First-principles data

r²SCAN+U predicts that the (0001) MnHfO3 surface [R-3] (Mn termination above 3 O) has a Δz of surface Mn (positive away from the slab center) of -0.51 Å.
r2SCAN meta-GGA predicts that the (001) Ba3Hf2O7 surface [I4/mmm] (O termination above Ba) has a Δz of surface O (positive away from the slab center) of -0.02 Å.
r2SCAN meta-GGA predicts that the (001) surface of La5V3O7Se6 [Pmmn] (ending in Se over 2 La) has a Δz of surface Se (positive away from the slab center) of 0.17 Å.
r2SCAN meta-GGA predicts that the (10-11) Y4Rh9Ge5 surface [R-3m] (half a layer of Rh termination above Y, Rh and Y) has a Δz of surface Rh (positive away from the slab center) of -0.14 Å.
r2SCAN meta-GGA predicts that the (010) orthorhombic MgB12C2 surface (half a layer of Mg termination above BC) has a Δz of surface Mg (positive away from the slab center) of -0.18 Å.
r²SCAN+rVV10 gives the (40-1) Zr2TiTe6 surface [C2/m] (Te termination above Te, Zr, Te and Ti) a Δz of surface Te (positive away from the slab center) of -0.54 Å.
r2SCAN meta-GGA predicts that the (100) surface of CuCdVO4 [Cmcm] (ending in O over CuCdVO2) has a Δz of surface O (positive away from the slab center) of -0.29 Å.
r2SCAN meta-GGA gives the (021) surface of Pt3Cd [Cmmm] (ending in Pt3Cd over Pt3Cd) a Δz of surface Pt (positive away from the slab center) of -0.09 Å and a Δz of surface Cd (positive away from the slab center) of 0.42 Å.